Compound & Symmetry & System & Theory & Mean electron effective mass [m_e] \\
\hline
monoclinic AsCl5 & C2/m, no. 12 & at p = 1.5 GPa & HSE06+D3 & 0.51 \\